{"compound": "trigonal RbKAg2Te2", "space_group": "P-3m1, No. 164", "method": "optB88-vdW", "hole mass (harmonic mean over directions) [m_e]": 0.141}
{"compound": "hexagonal CaLu3", "space_group": "P-6m2, No. 187", "method": "AM05", "computed band gap [eV]": 0.00}
{"compound": "MgScIrNi", "space_group": "F-43m", "system": "on the lattice of MgScIrRh", "method": "WC", "density of states within about 0.2 eV of the Fermi level [states/eV per atom]": 0.394, "mean Fermi velocity [10⁵ m/s]": 4.151, "largest spin moment on one atom [μB]": 0.000}
{"compound": "trigonal Sc2AuGa3", "space_group": "P3m1, No. 156", "method": "vdW-DF2", "energy of formation [eV per atom]": -0.51}
{"compound": "α-O", "space_group": "C2/m", "system": "at 6 GPa", "method": "rVV10", "largest spin moment on one atom [μB]": 0.646}
{"compound": "orthorhombic GaAl2P2Sb", "space_group": "Imm2, No. 44", "method": "mBEEF", "computed band gap [eV]": 1.24}
{"compound": "orthorhombic Sc4LiCu", "space_group": "Cmmm, No. 65", "method": "DFT (LDA)", "density of states within about 0.2 eV of the Fermi level [states/eV per atom]": 1.780}
{"compound": "tetragonal CaNi2Zn2", "space_group": "I4/mmm, No. 139", "method": "DFT (PBEsol)", "volume [Å³ per atom]": 15.9}
{"compound": "monoclinic Ni4TeS3", "space_group": "Pm, No. 6", "system": "uniaxially strained by +0.75% along [100]", "method": "optB88-vdW", "density of states within about 0.2 eV of the Fermi level [states/eV per atom]": 0.737}
{"compound": "tetragonal AlB2N3", "space_group": "I-4m2, No. 119", "system": "+0.5% equibiaxial strain in (001)", "method": "RS-DDH", "computed band gap [eV]": 5.05}
{"compound": "orthorhombic Cd2PtO4", "space_group": "Pbam, No. 55", "system": "constrained to the Ca2PtO4 lattice", "method": "MACE-MPA-0 (machine-learned potential)", "remark": "without LO-TO splitting", "top optical phonon [cm⁻¹]": 498}
{"compound": "rhombohedral VSn", "space_group": "R-3m, No. 166", "method": "hybrid DFT (HSE06)", "remark": "doubtful: it includes the strain energy of another functional's geometry", "energy of formation [eV per atom]": 0.31}